Computed values

wurtzite zinc selenide, +1.6% uniaxial strain along [0001] | PBE | energy relative to the unstrained structure 1.740 meV/atom | stress along the uniaxial loading direction (positive for tension) 1.540 GPa
CoRu3GeSi3 in Pm, on the lattice of CoPt3GeSi3 | LDA | density of states N(E) averaged over approximately E_F ± 0.2 eV 0.900 states/eV per atom
cubic NiCu2Al in F-43m | PBEsol | average volume per atom 11.6 Å³ per atom
MgCd5S3Te3 in Pm | PET-OMat-S (machine-learned potential) | average volume per atom 30.3 Å³ per atom